We ran r2SCAN+rVV10 on LiScPuCl6 (P-31c) and found that its formation energy is -2.35 eV per atom.

We ran r2SCAN on tetragonal intermetallic BaPd2GaSn (P4/nmm) and found that its formation energy is -0.72 eV per atom.

When monoclinic barium palladium zirconium selenide (BaPdZrSe3) (P21/m) is calculated with r2SCAN+rVV10, the formation energy is -1.62 eV per atom.

When cubic cesium chromium nitride (CsCrN2) (Fd-3m) is calculated with r2SCAN, the formation energy is -0.57 eV per atom.

When orthorhombic intermetallic LiSmSn2 (Cmcm) is calculated with r2SCAN, the formation energy is -0.60 eV per atom.

We ran r2SCAN+rVV10 on Fr5CuO2Te (P4/mmm) and found that its formation energy is -1.15 eV per atom.

When orthorhombic intermetallic Cu5AgZn6 (Cmmm) is calculated with r2SCAN, the formation energy is -0.08 eV per atom.

We ran r2SCAN on monoclinic lanthanum copper germanide (LaCuGe3) (P2/m) and found that its formation energy is -0.50 eV per atom.

We ran r2SCAN on orthorhombic intermetallic Ag5AuIn2 (Pbam) and found that its formation energy is -0.08 eV per atom.

When triclinic Rb2MnGeI6 (P1) is calculated with r2SCAN+U+rVV10, the formation energy is -1.00 eV per atom.

When rhombohedral scandium indium chromium sulfide (ScIn2CrS6) (R3) is calculated with r2SCAN, the formation energy is -1.14 eV per atom.

We ran r2SCAN on monoclinic intermetallic FeCo (Cm) and found that its formation energy is -0.15 eV per atom.